{"compound": "Cu2InAlO4", "space_group": "Pmma", "system": "neutral In vacancy, 32-atom cell, from the pure elements", "method": "mBEEF", "remark": "doubtful: it includes the strain energy of another functional's geometry", "formation energy [eV]": 5.26}
{"compound": "As2SSe2", "space_group": "R-3m, No. 166", "method": "PBEsol+D3(BJ)", "mean atomic volume [Å^3/atom]": 21.0}
{"compound": "AsCuLaMgP", "space_group": "Cm, No. 8", "method": "DFT (r2SCAN)", "formation enthalpy [eV/atom]": -1.04}
{"compound": "Hg5S2Te3", "space_group": "I-4m2, No. 119", "system": "As_S defect, 1/10 substitution", "method": "DFT (r2SCAN)", "a-axis lattice constant [Å]": 4.465, "unit-cell edge length c [Å]": 31.66, "mean dopant–neighbour distance over the 4 closest atoms [Å]": 2.577, "per-atom volume change ΔV/V_0 [%]": 0.126}
{"compound": "Ca2N5W2", "space_group": "C2/m, No. 12", "system": "(0 0 1) slab, 5.7 Å thick film", "method": "DFT (r2SCAN)", "E_surf [J m⁻²]": 0.94}
{"compound": "CaCr2Se4", "space_group": "P2/m, No. 10", "method": "DFT (r2SCAN)", "calculated largest eigenvalue gap in the neighborhood of the Fermi level [eV]": 0.658, "calculated highest occupied to lowest unoccupied eigenvalue gap [eV]": 0.658}
{"compound": "Mo3N2", "space_group": "R-3m", "method": "r2SCAN+rVV10", "formation enthalpy [eV/atom]": -0.48}
{"compound": "CsCl-type AlOs", "system": "(1 1 0) slab, 10.6 Å thick film", "method": "EV93", "work function Φ [eV]": 4.42}
{"compound": "Ga4Al4Te3Se5", "space_group": "P3m1", "system": "neutral Te vacancy (site 1 of 3), 48-atom cell, from the pure elements", "method": "PET-OMat-S+D3(BJ) (machine-learned potential)", "formation energy [eV]": 1.75}
{"compound": "AuBaO2", "space_group": "P63/mmc, No. 194", "method": "MACE-MPA-0 (machine-learned potential)", "elastic stiffness coefficient c44 [GPa]": 7.22, "Hill-averaged Poisson ratio": 0.359, "polycrystalline P-wave velocity [km/s]": 3.024, "transverse wave speed c_T in a polycrystalline solid [km/s]": 1.417, "Θ_D (elastic) [K]": 164.8}
{"compound": "HgMg2Se4Zn", "space_group": "I-4, No. 82", "method": "DFT (PBEsol)", "compression modulus [GPa]": 52}
{"compound": "ZrTa2WC4", "space_group": "I-4m2", "system": "neutral Zr vacancy, 32-atom cell, from the pure elements", "method": "DFT (r2SCAN)", "formation energy [eV]": 4.12}
{"compound": "titanite-type CaGe2O5", "space_group": "C2/c", "system": "K substituting for Ca, 1 in 4", "method": "hybrid DFT (HSE06)", "a-axis lattice constant [Å]": 6.664, "unit-cell edge length b [Å]": 8.812, "unit-cell edge length c [Å]": 7.063, "mean dopant–neighbour distance over the 7 closest atoms [Å]": 2.606, "per-atom volume change ΔV/V_0 [%]": 2.865}
{"compound": "Mo6NiPt", "space_group": "P4/mmm, No. 123", "system": "neutral Mo_Pt defect, 32-atom simulation cell", "method": "DFT (PBEsol)", "density of states within about 0.4 eV of the Fermi energy [states/eV per atom]": 0.916}
{"compound": "IrRhZnSi", "space_group": "F-43m", "system": "(110) surface, 6.3 Å film", "method": "r2SCAN+D3(BJ)+SOC", "remark": "doubtful", "density of states within about 0.2 eV of the Fermi energy [states/eV per atom]": 0.443}
{"compound": "Pt3S4Te2", "space_group": "C2/m, No. 12", "system": "neutral V_S defect, relative to the pure elements, supercell of 27 atoms", "method": "optB88-vdW", "formation energy [eV]": 2.28}